When η-Fe2C (spins antiparallel between neighbouring (100) planes) is calculated with GGA-PBEsol, the density of states within about 0.2 eV of the Fermi level is 1.564 states/eV per atom, the largest spin moment on one atom is 0.633 μB and the energy relative to the ferromagnetic start is 127.4 meV per Fe atom.
We ran r²SCAN on the Mg-Li compound MgLi (Pm-3m) (lattice fixed to that of MgAu) and found that its density of states within about 0.2 eV of the Fermi level is 0.362 states/eV per atom and its mean Fermi velocity is 9.695 10⁵ m/s.
When the Ti-Pt-Al compound TiPtAl2 (Fm-3m) is calculated with AM05, the density of states within about 0.2 eV of the Fermi level is 0.847 states/eV per atom, the mean Fermi velocity is 2.482 10⁵ m/s, the spin polarisation near the Fermi level is 46.06 % and the largest spin moment on one atom is 1.277 μB.
We ran GGA-PBE on hafnium silicide (HfSi) (P6_3/mmc) (6 GPa) (remark: doubtful: the k-mesh, or the interpolation on it, may be too coarse) and found that its density of states within about 0.2 eV of the Fermi level is 0.343 states/eV per atom and its mean Fermi velocity is 4.533 10⁵ m/s.
We ran GGA-PBE on the Mo-Ru compound Mo2Ru3 (R-3m) (+2% (10-10) biaxial strain, out-of-plane dimension fixed) and found that its density of states within about 0.2 eV of the Fermi level is 1.292 states/eV per atom and its mean in-plane stress, positive in tension is 11.56 GPa.
We ran DFT-LDA on Ti4VCrC4 (C2/m) (-3.6% biaxial strain in the (001) plane) and found that its density of states within about 0.2 eV of the Fermi level is 0.462 states/eV per atom, its energy relative to the unstrained cell is 44.60 meV/atom and its mean in-plane stress, positive in tension is -19.94 GPa.
We ran r²SCAN on ordered Ta0.4Nb0.6P (C2/m) and found that its density of states within about 0.2 eV of the Fermi level is 0.631 states/eV per atom.
We ran PW91 on the Pt-Pd-Au-Cd compound PtPdAuCd (P2/m) ((001) biaxial strain, ε = +1.5%) and found that its density of states within about 0.2 eV of the Fermi level is 0.502 states/eV per atom and its mean Fermi velocity is 5.788 10⁵ m/s.
We ran r²SCAN on strontium manganese bismuth oxide (SrMn2BiO6) (I4mm) (uniaxially strained by -2.4% along [100]) and found that its density of states within about 0.2 eV of the Fermi level is 0.111 states/eV per atom, its spin polarisation near the Fermi level is 100 %, its largest spin moment on one atom is 2.962 μB, its energy relative to the unstrained cell is 5.193 meV/atom and its uniaxial stress, positive in tension is -6.252 GPa.
When the Ta-Mo compound TaMo (Cmmm) is calculated with r²SCAN, the density of states within about 0.2 eV of the Fermi level is 0.691 states/eV per atom and the mean Fermi velocity is 6.781 10⁵ m/s.
We ran GGA-PBEsol on a sheet of NbWS2Se2 and found that its density of states within about 0.2 eV of the Fermi level is 0.529 states/eV per atom.
When ZrTi3Si2Ge2 (Pmm2) is calculated with r²SCAN, the density of states within about 0.2 eV of the Fermi level is 0.428 states/eV per atom.